Formula & Symmetry & System & Theory & Remark & Eb (lowest direct exciton) [eV] & E_opt (first bright exciton) [eV] & Refractive index at 589 nm including excitonic effects & experiment \\
\hline
SrZrSi2O7 & C2 & ε_biax = +2% in the (001) plane, all other strains zero & HSE06+BSE & - & 1.401 & 5.045 & 1.896 & - \\
La2NbAsO8 & I-4m2 & ε_biax = +2% in the (100) plane, all other strains zero & G0W0+BSE & doubtful & 1.069 & 6.166 & 1.883 & - \\
scheelite-type BaWO4 & - & - & HSE06+BSE & - & 2.081 & 4.723 & 1.915 & refractive index 1.84 (tetragonal, at 1064 nm) \\
InAsS4 & I-4 & - & HSE06+BSE & - & 0.748 & 3.131 & 2.566 & - \\